ωB97M-V/SMD//B3LYP-D4 predicts that Si–Cl cleavage of SiH₃-Cl by F⁻ (in water) (3 further explicit waters, etchant at 1 mol/L, associative path) (remark: this method missed its lab check; rough, as its top isn't a saddle) has an in vacuo electronic energy contribution to the free energy of activation at 25 °C of -34.4 kJ mol⁻¹, a continuum solvation contribution to the Gibbs energy of activation at 25 °C of 19.2 kJ mol⁻¹, a contribution of the zero-point energy change to the free energy of activation at 25 °C of 4.3 kJ mol⁻¹, a thermal enthalpy part of the Gibbs energy barrier at 25 °C of 4.1 kJ mol⁻¹ and an activation entropy term −TΔS‡ at 25 °C of 36.8 kJ mol⁻¹.